* otherwise uncovered (10-10) surface of GaN, reaction C2H5* → H* + C2H4(g) (β-hydride elimination; the group's β H atom goes to a surface Ga atom that is two bonds from its site) at two bonded surface atoms (Ga-C2H5 and N-H), A = 1.32 nm² per surface cell: r2SCAN+rVV10 (remark: not checked against measurements) activation barrier 1.49 eV, reverse barrier (from the adsorbed products) 0.16 eV, overall barrier (largest rise from any state to a later one, desorption included) 2.28 eV
* otherwise H-terminated Si(110), reaction GeH3C4H9(g) → GeH2C4H9* + H* (dissociative adsorption) at two bonded surface atoms (bare Si and bare Si), A = 1.25 nm² per surface cell: HSE06-D3(BJ)//r2SCAN+rVV10 (remark: r2SCAN+rVV10 missed its lab check on barriers) activation barrier (from the adsorbed state) 0.58 eV, transition-state energy (relative to the separated reactants) -0.23 eV, overall barrier (largest rise from any state to a later one) 0.58 eV
* amorphous Al2O3 with 7.2 OH per nm², reaction SiH3Cl → SiH3* + Cl*, 1.11 nm² cell: rev-vdW-DF2//r2SCAN+rVV10 (remark: r2SCAN+rVV10 missed its lab check on barriers; a lower path may exist; includes a surface proton's move; one patch of a glass that a learned potential made; the slab has a lower form) activation barrier (from the adsorbed state) 1.21 eV
* hydroxylated (101) face of α-cristobalite (SiO2) bearing 4.9 Q³ silanols per nm², etch step (*O)3TiF + HF(g) + H2O(g) → (*O)2TiF2···*OH + H2O(g) (HF adding across the Ti-O back bond, with H2O as the proton's relay; Ti in place of the reacting Si atom), simulation cell of 1.63 nm²: r2SCAN+rVV10 (remark: this method missed its lab check on barriers; a lower adsorbed state, with the proton already passed, may exist) activation barrier (from the adsorbed state) 0.20 eV
* disordered RuO2 layer on Ru(0001), with 3.8 OH per nm² (a model of ruthenium's native oxide), reaction Ru(tmm)(CO)3 → Ru(tmm)(CO)2* + CO* (and then CO leaves to the gas; Ru(tmm)(CO)3 = tricarbonyl(trimethylenemethane)ruthenium), 1.57 nm² cell: rev-vdW-DF2//r2SCAN+rVV10 (remark: r2SCAN+rVV10 missed its lab check on barriers; includes a change of the surface's moments; its electronic state is in doubt; one patch of a glass that a learned potential made; the adsorbed molecule has a nearly broken bond) activation barrier (from the adsorbed state) 1.11 eV
* bare W(110), reaction Mo(PhEt)2 → C16H19Mo* + H* (by C-H scission; Mo(PhEt)2 = bis(ethylbenzene)molybdenum) at a full inhibitor layer of (dimethylamino)trimethylsilane (bound by SiMe3(NMe2) → SiC5H14N* + ½ H2; 2.0 per nm²), 1.48 nm² cell: r2SCAN+rVV10 (remark: not checked against measurements; an unconfirmed saddle; other bonds change too; the inhibitors move aside, over an unknown barrier) activation barrier (from the adsorbed state) 1.18 eV
* 4H-SiC(000-1) with single-bilayer steps and hydrogen passivation everywhere but the reaction site, reaction Cl* + H* → HCl(g) (recombinative desorption) at an atom of a step's edge and a top atom bonded to it (Si-Cl and C-H), A = 2.62 nm² per surface cell: RPBE//r2SCAN+rVV10 (remark: r2SCAN+rVV10 missed its lab check on barriers; the saddle may be that of another motion) activation barrier 3.34 eV, reverse barrier (from the adsorbed products) 0.02 eV, overall barrier (largest rise from any state to a later one, desorption included) 3.34 eV
* amorphous Si3N4 with 4.3×10¹⁴ cm⁻² NH2 and 4.3×10¹⁴ cm⁻² NH, reaction RuCpEt(CO)2 → RuC9H10O2* (in which the surface's Si-N bond parts; RuCpEt(CO)2 = dicarbonyl(cyclopentadienyl)(ethyl)ruthenium), A = 1.16 nm² per cell: HSE06-D3(BJ)//r2SCAN+rVV10 (remark: r2SCAN+rVV10 missed its lab check on barriers; its edge-sharing tetrahedra may be unusually reactive; one patch of a glass that a learned potential made; the slab has a lower form) activation barrier (from the adsorbed state) 1.18 eV, transition-state energy (relative to the separated reactants) 0.27 eV
* clean Cu(111), etch step NF3(g) → F (on 3 Cu) + NF2 (on 1 Cu) (NF3 breaking its N-F bond), surface area of 0.88 nm² per cell: r2SCAN+rVV10 (remark: not checked against measurements; a structure isn't fully relaxed) activation barrier (from the adsorbed state) 0.29 eV, transition-state energy (relative to the separated reactants) 0.06 eV, reverse barrier 2.22 eV, overall barrier (largest rise from any state to a later one) 0.29 eV
* Si(001)-(2×1):H, reaction GeCl2(g) + H* → GeHCl2* (insertion in a surface bond) at a surface Ge atom next to Si, in-plane supercell area of 2.36 nm²: HSE06-D3(BJ)//r2SCAN+rVV10 (remark: not checked against measurements) activation barrier (from the adsorbed state) 1.21 eV, transition-state energy (relative to the separated reactants) 0.44 eV, reverse barrier 1.72 eV, overall barrier (largest rise from any state to a later one) 1.21 eV
* clean a-HfO2, etch step CF3I(g) → CF3 (on 1 Hf and 1 O) + I (on 1 Hf) (CF3I breaking its C-I bond), surface area of 1.19 nm² per cell: RPBE//r2SCAN+rVV10 (remark: not checked against measurements; one patch of a glass that a learned potential made) activation barrier (from the adsorbed state) 1.90 eV, transition-state energy (relative to the separated reactants) 1.88 eV, reverse barrier 2.47 eV
* fluorinated bixbyite Y2O3(111) with 3.1 F/nm², ligand transfer F* + SiCl2(CH3)2 → Cl* + SiFCl(CH3)2, which hands Cl to a top Y atom (originally bonded to 3 O and 3 F), surface area of 1.94 nm² per cell: RPBE//r2SCAN+rVV10 (remark: r2SCAN+rVV10 missed its lab check on barriers) activation barrier (from the adsorbed state) 1.48 eV, transition-state energy (relative to the separated reactants) 1.51 eV, reverse barrier (from the adsorbed products) 1.64 eV, overall barrier (largest rise from any state to a later one, desorption included) 1.51 eV
* amorphous MoO3 with 4.1 OH per nm² (a model of molybdenum's native oxide), reaction Ru(dmbd)(CO)3 → Ru(dmbd)(CO)2* + CO (Ru(dmbd)(CO)3 = tricarbonyl(2,3-dimethylbutadiene)ruthenium), 1.46 nm² cell: r2SCAN+rVV10 (remark: this method missed its lab check on barriers; an approximate top, which may be no true saddle; an electron probably moves on adsorption; its electronic state is in doubt; one patch of a glass that a learned potential made) activation barrier (from the adsorbed state) 0.98 eV
* clean Mo(110), reaction FC6H4NH2 → C6H5FN* + H* (by N-H scission), A = 1.12 nm² per cell: r2SCAN+rVV10 (remark: this method missed its lab check on barriers) activation barrier (from the adsorbed state) 0.90 eV, transition-state energy (relative to the separated reactants) -2.38 eV
* otherwise H-terminated Ge(110), reaction SiH3Cl(g) → SiH3* + Cl* (dissociative adsorption) at two bonded surface atoms (bare Ge and bare Ge), A = 1.36 nm² per surface cell: r2SCAN+rVV10 (remark: this method missed its lab check on barriers) activation barrier (from the adsorbed state) 0.46 eV, transition-state energy (relative to the separated reactants) 0.09 eV, reverse barrier 1.69 eV, overall barrier (largest rise from any state to a later one) 0.46 eV
* bare AlN(10-10), etch step *NH2 + *NH → *N + NH3(g) (NH3 forming from NH2 and a neighbouring NH; once the site has reacted with 3 HF), 0.93 nm² cell: RPBE//r2SCAN+rVV10 (remark: not checked against measurements; the initial surface may have a lower form) activation barrier 2.90 eV, reverse barrier (from the adsorbed products) 0.35 eV